Calculated properties

Task: estimate the HSE06 hybrid DFT result for a defect pair of a Ga-on-As antisite and an As-on-Ga antisite (Ga_{As}–As_{Ga}) in cubic GaAs (charge -1, spin 1/2, about C3v symmetry, nucleus: Ga with 4 As at 2.44 to 2.46 Å, 2.46 Å from the atom with the most spin, mean of 6 alike) (remark: this charge is never the stable one).
Answer: net spin on the atom (in its Voronoi cell) 0.017 electrons, net s spin on the atom (in its PAW sphere) 0.002 electrons, net p spin on the atom (in its PAW sphere) 0.003 electrons and net d spin on the atom (in its PAW sphere) 0.004 electrons

Task: estimate the r²SCAN+rVV10 result for TiO2 rutile with mixed substitutional and interstitial Zn doping (1 Ti-site Zn and 1 Zn_i per 16 f.u.) (space group Cm, lowest-energy configuration sampled, fully relaxed at zero pressure, a ≤ b in the parent rutile frame) (remark: not checked against measurements; the rutile cell can't hold a distortion that may lower it).
Answer: lattice constant a 4.600 Å, lattice constant b 4.693 Å, lattice constant c 2.950 Å, volume per formula unit 31.85 Å³ and largest deviation of a cell angle from 90° 0.5 degrees

Q: What does TASK on r²SCAN geometries give for BP (F-43m) with Te on 3.12% of the P sites (1.3×10²¹ cm⁻³) (periodic array of neutral dopants, at the undoped r2SCAN lattice, no spin-orbit coupling) (remark: not checked against measurements)?
A: The band velocity relative to the undoped band's (corrected for the array's band folding, at the Fermi surface) is 0.99, the spectral weight kept by the unfolded band (at the Fermi surface) is 98 %, the share of the band on Te (at the Fermi surface) is 4.8 % and the share of the band on the replaced atom before doping (at the Fermi surface) is 1.9 %.

Q: What does rev-vdW-DF2 give for an ordered monolayer of the thiol C6H5F9S (R-SH → RS* + H*, R = 1H,1H,2H,2H-perfluorohexyl, H* on a surface anion) on unfunctionalized AlN(10-10) (molecular coverage 3.24 nm⁻², 1 per periodic cell)?
A: The number of gauche bonds in the tails is 0 per cell, the mean number of bonds to the surface is 2 per molecule and the mean bond length from the molecule's S to the surface's Al is 2.46 Å.